r2SCAN on HSE06 geometries run on zinc blende indium phosphide [No. 216], vacant phosphorus site complexed with sulfur substituting for phosphorus, charge +1, spin 1/2, about C1 symmetry, nucleus: P with 4 In at 2.54 to 2.56 Å, 2.56 Å from the atom with the most spin (remark: this charge is never the stable one; the isotropic part lacks core polarization) finished: A_iso(³¹P) = 141 MHz, axial hyperfine parameter b of phosphorus-31 (with A∥ = a + 2b) = 24.0 MHz
DD-PBE0 on HSE06 geometries run on zinc blende gallium phosphide [No. 216], antimony substituting for gallium, charge -1, spin 1/2, about C3v symmetry, nucleus: P with 4 Ga at 2.36 to 2.37 Å, 3.85 Å from the atom with the most spin, mean of 3 alike (remark: the isotropic part lacks core polarization) finished: A_iso(³¹P) = 55.9 MHz, axial hyperfine parameter b of phosphorus-31 (with A∥ = a + 2b) = 1.86 MHz